Simulation summary

MoCrInC (P-6m2)
functional: DFT-PBEsol
compression modulus: 175 GPa

Sc4MnRuIn2 (P4/mmm)
functional: DFT-r2SCAN
compression modulus: 86 GPa

Co3Ru (P-6m2)
functional: DFT-r2SCAN
compression modulus: 241 GPa

orthorhombic HfCuSi (#62)
functional: DFT-r2SCAN
compression modulus: 165 GPa